DFT results

Formula & System & Theory & Remark & NQCC C_Q for ¹⁷O [MHz] & Quadrupolar asymmetry parameter ηQ \\
\hline
low-density a-InGaZnO4 model with ρ = 4.75 g·cm⁻³ & O atom (bonded to 1 In, 1 Ga and 1 Zn; 3.91 Å from the defect) at an O vacancy holding one H (charge -1; as H on metal; the missing O was bonded to 1 In, 2 Ga and 1 Zn; nearest metals Ga at 1.9 Å, Ga at 2.2 Å, In at 2.3 Å, Ga at 2.9 Å and Zn at 3.0 Å) & r²SCAN & such values missed their lab check; a learned potential made the glass; metals trap two of the electrons, and in HSE06 such forms are almost never as stable as charge +1 & 6.26 & 0.23 \\